First-principles data

Q: What does HSE06 (relaxed in HSE06) give for the O2 interstitial in amorphous Ga2O3 (at a site beside a void where it rests at charge 0 as a triplet O2 molecule, with O bonded to no metal, and O bonded to no metal) (remark: a learned potential made the glass; not checked against measurements, and a related check on crystals missed; one site in one model)?
A: The effective correlation energy U is -0.07 eV.

Q: What does rev-vdW-DF2 give for B atom adsorbed on the Al-terminated Al3Ti(110) surface (remark: the surface itself rearranges)?
A: The shortest bond from adsorbate B to surface Al is 2.05 Å and the shortest bond from adsorbate B to surface Ti is 2.09 Å.

Task: estimate the r2SCAN+rVV10//rev-vdW-DF2 result for HF adsorbed on Ni/Si-terminated NiSi(111) (remark: the same calculation in rev-vdW-DF2 missed its lab check).
Answer: adsorption energy (negative if bound) -0.27 eV

Task: estimate the r2SCAN result for O-doped Σ9 (221)[1-10] symmetric tilt grain boundary of fcc Cu (one solute atom per 0.77 nm²) (remark: only its sign was checked against measurements).
Answer: Rice-Wang change in the work of separation per solute atom (negative if embrittling) (solute left where the cleavage finds it) -0.92 eV and change in the work of separation per area (solute left where the cleavage finds it) -0.19 J/m²

Q: What does r2SCAN give for interstitial chlorine in amorphous indium zinc oxide (In:Zn = 2:1) (charge -1, as a chloride ion, with Cl bonded to Zn at 2.60 Å, In at 2.62 Å, In at 2.86 Å) (remark: a learned potential made the glass)?
A: The highest harmonic wavenumber of the defect's atoms, with the host held is 223 cm-1 and the Bader charge of that Cl is -0.70 e.

Q: What does r2SCAN give for S substituting for Ti at the metastable form of the coincidence interface of C54 TiSi2(001) with N-terminated wurtzite AlN(000-1) (most stable site, one solute atom per 0.79 nm², matched at 4:9 surface cells, rotated by 0.1°, AlN strained by 2.5% and 1.9%, with a the shortest axis and c the longest) (remark: an idealized interface, with no sites tried inside the AlN; the clean interface may be only metastable)?
A: The shortest S-Si distance from the solute is 2.18 Å, the shortest S-Ti distance from the solute is 2.29 Å, the shortest S-N distance from the solute is 2.77 Å, the shortest S-Al distance from the solute is 2.85 Å, the Bader charge of the S solute is -1.26 e and the Voronoi volume of the S solute is 16.9 Å³.

Q: What does scalar-relativistic r2SCAN give for a pair of neutral C and Zr atoms in vacuum (lowest electronic state found)?
A: The highest occupied orbital energy (0.9 Å apart) is -2.97 eV, the highest occupied orbital energy (1 Å apart) is -2.29 eV, the highest occupied orbital energy (1.1 Å apart) is -3.13 eV, the highest occupied orbital energy (1.2 Å apart) is -3.33 eV, the highest occupied orbital energy (1.3 Å apart) is -3.54 eV and the highest occupied orbital energy (1.4 Å apart) is -3.59 eV.

Task: estimate the ωB97M-V//ωB97X-D3(BJ) result for the gas-phase dissociation ZnMe(tBu)⁺ → Zn(tBu) + CH3⁺ (remark: not checked against measurements).
Answer: dissociation energy at 0 K 4.98 eV

Q: What does PBEsol give for interstitial Cr (Cr_i) diffusion in monoclinic zirconium oxide (P21/c, no. 14) (path: the lowest for long-range travel along one line, charge +3) (remark: not checked against measurements)?
A: The migration barrier is 2.11 eV.

Q: What does PBEsol ΔSCF on r2SCAN+rVV10 geometries give for a C atom (bonded to 3 H and Al; one of 2 alike) of intact adsorbed AlMe2Cl on TiN(111), with a full layer of O in the places of the next N, and H on one O in three (coverage 1.08 per nm²) (remark: not checked against measurements; an idealized termination; the hole is probably overscreened in this small cell)?
A: The core-level C 1s binding-energy shift (relative to C bonded to 3 H and Al in gaseous AlMe2Cl, after adding the adsorbate-free surface's work function) is -2.63 eV.

Task: estimate the harmonic transition-state theory on RPBE//rev-vdW-DF2 result for the reaction Al(N(CH3)2)2(iPr-amd)* → Al(N(CH3)2)2* + iPr-amd* on Al/Co-terminated CoAl(110) (iPr-amd: N,N'-diisopropylacetamidinate) (remark: the reactant is unbound in this method, so this means little).
Answer: log10 of the forward rate constant in s⁻¹ (200 °C) 3.8, log10 of the forward rate constant in s⁻¹ (300 °C) 5.2 and log10 of the forward rate constant in s⁻¹ (400 °C) 6.2

Q: What does RPBE//rev-vdW-DF2 give for SiI3CH3* → SiI2CH3* + I* on the Si-terminated NbSi2(10-12) surface?
A: The energy of the transition state relative to the gas-phase reactant is 0.68 eV.

Task: estimate the r2SCAN+rVV10 result for the reaction NH2* + imidazole → N2C3H3* + NH3 on amorphous Si3N4 with surface densities of 4.3 NH2 and 4.3 NH per nm² (1.16 nm² cell) (remark: its edge-sharing tetrahedra may be unusually reactive; one patch of a glass that a learned potential made; other bonds change too; the slab has a lower form).
Answer: length of the new Si-N bond in the product 1.79 Å

Task: estimate the scalar-relativistic ωB97M-V result for a pair of neutral Ar and Rb atoms in vacuum (lowest electronic state found, relative to the separate atoms) (remark: not checked against measurements).
Answer: interaction energy (1.1 Å apart) 97.64 eV, interaction energy (1.2 Å apart) 69.51 eV, interaction energy (1.3 Å apart) 50.55 eV, interaction energy (1.4 Å apart) 37.45 eV, interaction energy (1.5 Å apart) 27.67 eV and interaction energy (1.6 Å apart) 20.35 eV

Task: estimate the r2SCAN+rVV10 result for the 6-cation-layer α-Al2O3(11-20) slab (corundum, R-3c) in vacuum (indexed on a 4.8 × 4.8 × 13.0 Å cell, bare) (remark: not checked against measurements).
Answer: surface energy (mean of both faces) 2.53 J/m2, energy relative to the bulk α (corundum, R-3c) phase 468.3 meV per cation and magnitude of the difference between its faces' vacuum levels 0.00 eV

Task: estimate the r2SCAN ΔSCF on HSE06 geometries result for an N atom (bonded to 4 Ga at 1.94 to 2.06 Å; 0.6 Å into the Al0.25Ga0.75N from the interface at the N face (000-1) of Al0.25Ga0.75N) in a stack of SiO2 on the polar faces of Al0.25Ga0.75N (remark: atoms' shifts narrowly missed their lab check; one small model of the interface).
Answer: core-level N 1s binding-energy shift (relative to the mean line inside the Al0.25Ga0.75N) 0.33 eV

Task: estimate the PBEsol result for P42/nmc tetragonal ZrO2, Al on 6.25% of cation sites, compensating O vacancies on 1.56% of O sites (clamped to the polar phase's (001) plane at -1% biaxial strain, in its own lowest orientation, one quasi-random Zr30Al2O63 cell) (remark: not checked against measurements).
Answer: mean optical permittivity 5.42

Task: estimate the optB88-vdW//rev-vdW-DF2 result for the surface reaction CH2CC(O)CCHCHC(ads) + O(ads) → CHCC(O)CCHCHC(ads) + OH(ads) on Ir(111) (remark: not checked against measurements).
Answer: reaction energy (each species adsorbed separately) 0.14 eV

Task: estimate the LAK + Boltzmann transport with a constant mean free path result for HfRuGe (P-62m, no. 189) (r2SCAN structure) (remark: not checked against measurements).
Answer: transverse orbital magnetoresistance Δρ/ρ (averaged over three axes, with field times mean free path at 100 T nm) 1.1 %, transverse orbital magnetoresistance Δρ/ρ (averaged over three axes, with field times mean free path at 1000 T nm) 50 %, longitudinal orbital magnetoresistance Δρ/ρ (averaged over three axes, with field times mean free path at 100 T nm) 0.45 % and longitudinal orbital magnetoresistance Δρ/ρ (averaged over three axes, with field times mean free path at 1000 T nm) 12 %

Task: estimate the r2SCAN+rVV10 result for polar orthorhombic (Pca21) ZrO2 with Nb on 12.5% of the cation sites and N on 6.25% of the anion sites (stress-free, one quasi-random Zr28Nb4O60N4 cell, uniform polarization reversal through the tetragonal structure) (remark: not checked against measurements; the tetragonal structure is distorted).
Answer: switching barrier 40.2 meV per formula unit, energy of the reversed state relative to the start, with the dopants left in place -0.1 meV per formula unit and spontaneous polarization (half the charge switched along c) 54.2 μC/cm²

Task: estimate the PBEsol result for the Σ97 (5 5 12)[1-10] symmetric tilt grain boundary in bcc Ta (remark: the same calculation in r2SCAN missed its lab check; may depend on the cell's size).
Answer: grain boundary energy 0.951 J/m²

Task: estimate the harmonic transition-state theory on optB88-vdW//rev-vdW-DF2 result for the reaction Mo(CH2CHCH2)Cp(CO)2* + H* → MoCp(CO)2* + CH3CHCH2* on Mo(110) (remark: the same calculation in rev-vdW-DF2 missed its lab check on barriers; only an estimate, as no saddle converged).
Answer: log10 of the forward rate constant in s⁻¹ (200 °C, per site at unit coverages) -2.7, log10 of the forward rate constant in s⁻¹ (300 °C, per site at unit coverages) 0.4, log10 of the forward rate constant in s⁻¹ (400 °C, per site at unit coverages) 2.5 and log10 of the backward rate constant in s⁻¹ (300 °C, per site at unit coverages) -6.2

Task: estimate the r2SCAN+rVV10 result for the etch step (*O)3Si(NH2) + HF(g) + H2O(g) → (*O)2SiF(NH2) + *OH + H2O(g) (HF breaking the Si-O back bond, with H2O as the proton's relay) on α-cristobalite SiO2(101) at a single-silanol coverage of 4.9 groups/nm² (1.63 nm² cell) (remark: this method missed its lab check on barriers; a better way to the gas may need less).
Answer: overall barrier (largest rise from any state to a later one, desorption included) 1.52 eV

Q: What does HISS give for the O vacancy neighboring the Zn vacancy in indium gallium zinc oxide (P2/m, no. 10) (with its cations ordered, on the O site with 2 Ga + 2 Zn neighbours at a mean 1.99 Å, net spin 0 μB at charge +2 and 1 μB at charge +1, in a metastable form at charge +2) (remark: may be a broken-symmetry spin state; one charge is never the lowest (negative U); such values missed their lab check)?
A: The vertical emission energy if radiative (electron capture at charge +2) is 1.82 eV and the vertical photoionization energy (hole release from charge +2) is 2.23 eV.

Task: estimate the r2SCAN-D4//ωB97X-D3(BJ) result for the gas-phase dissociation SiCl3(dmp) → SiCl3 + dmp (dmp: 3-dimethylaminopropyl) (remark: not checked against measurements).
Answer: bond dissociation energy at 0 K 3.57 eV

Task: estimate the ωB97M-V/SMD//B3LYP-D4 result for the aqueous oxidation of the Si-Si bond of SiH2(OH)-Si(SiH3)3 (a cluster model of silicon) by peracetic acid (3 further explicit waters, etchant at 1 mol/L, multistep oxidation) (remark: this method missed its lab check).
Answer: gas-phase electronic part of the Gibbs energy barrier at 25 °C 4.0 kJ/mol, continuum solvation part of the Gibbs energy barrier at 25 °C 3.5 kJ/mol, zero-point part of the Gibbs energy barrier at 25 °C 8.5 kJ/mol, thermal enthalpy part of the Gibbs energy barrier at 25 °C -4.4 kJ/mol and entropic (-TΔS) part of the Gibbs energy barrier at 25 °C 66.1 kJ/mol

Task: estimate the transition-state theory on rev-vdW-DF2//r2SCAN+rVV10 result for the reaction N-H* + Hf(OiPr)4 → N-Hf(OiPr)3* + iPrOH (Hf(OiPr)4 = tetraisopropoxohafnium) on AlN(0001), with NH2 on three in four of the top Al atoms and NH3 on the rest (1.00 nm² cell, gas at 10 Pa) (remark: this method missed its lab check on sticking probabilities; a lower path may exist; crowded by its periodic images; the polar slab has an unscreened field).
Answer: Arrhenius activation energy of the reaction from the adsorbed state (250 °C) 0.96 eV, log10 of the rate constant of the reaction from the adsorbed state in s⁻¹ (250 °C) 2.0, log10 of the reverse rate constant in s⁻¹ (250 °C) 0.8 and log10 of the reaction probability per collision (250 °C) -8.8

Task: estimate the ωB97M-V//ωB97X-D3(BJ) result for gaseous RhH(NH2)Cl3 (remark: the singlet is spin-contaminated, so the true gap may be twice this; a species has a lower, rearranged form).
Answer: energy of the singlet relative to the triplet 7.5 kJ/mol

Task: estimate the RPBE + transition-state theory with r2SCAN vibrations result for the Si adatom on LaSi2(101) (ThSi2 prototype, Si-terminated) (top atoms shifted to the lowest form found in the cut's own cell) (remark: the same calculation in r2SCAN missed its lab check on pure metals' adatoms; a lower path may exist).
Answer: log10 of the defect's own diffusion coefficient in cm²/s at 300 °C (along [010]) -5.9, log10 of the surface mass-transport diffusivity δD in cm³/s at 100 °C (along [010], stoichiometric crystal) -18.4, log10 of the surface mass-transport diffusivity δD in cm³/s at 300 °C (along [010], stoichiometric crystal) -15.4 and log10 of the surface mass-transport diffusivity δD in cm³/s at 400 °C (along [010], stoichiometric crystal) -14.5

Task: estimate the LAK on r2SCAN geometries result for a Ga atom (neighbours O at 1.85, 1.86, 1.89 and 2.07 Å; H at 1.84 Å; nearest metal Zn at 2.94 Å; 1.84 Å from the defect) at an O vacancy holding one H (charge 0; as H on metal; the missing O was bonded to 1 In and 2 Ga; nearest metals In at 1.8 Å, Ga at 1.9 Å, Ga at 2.4 Å, Zn at 2.8 Å and In at 3.0 Å) in In-Ga-Zn oxide (amorphous, 2:3:1 metal atomic ratio) (remark: a learned potential made the glass; this form is never the stable one in HSE06).
Answer: net s spin on the atom (in its PAW sphere) 0.010 electrons, net p spin on the atom (in its PAW sphere) 0.018 electrons and net d spin on the atom (in its PAW sphere) 0.013 electrons

Task: estimate the BEEF-vdW on rescaled rev-vdW-DF2 geometries result for substitutional Ag at the Al site 2.1 Å below the Al/Ni-terminated NiAl(110) surface (remark: the same calculation in rev-vdW-DF2 missed its lab check on pure metals).
Answer: substitution energy (Ag taken from solid Ag, Al returned to solid Al) 2.02 eV and segregation energy (from the like site 4.2 Å deep, negative if this site is favored) 0.22 eV

Q: What does rev-vdW-DF2 give for an ordered monolayer of the amine C18H39N (R-NH2 → RNH2*, R = octadecyl) on bare W(110) (3.54 molecules per nm², 1 per cell) (remark: not checked against measurements)?
A: The reaction energy per molecule (from the uncoated surface and the gas, negative if favourable) is -2.71 eV, the reaction energy per area (from the uncoated surface and the gas, negative if favourable) is -9.6 eV/nm² and the work function of the uncoated surface is 5.07 eV.